r²SCANh run on CdTa2O6 (space group R3) finished: enthalpy of formation = -2.7 eV/atom
r²SCAN+rVV10 run on NaLi3Mg2Cd2Bi4 (space group P-42m) finished: enthalpy of formation = -0.4 eV/atom
PBEsol run on Sn2AsSe (space group R-3m) finished: enthalpy of formation = -0.2 eV/atom
r²SCAN run on ScAsS (space group C2/m, monoclinic) finished: enthalpy of formation = -1.4 eV/atom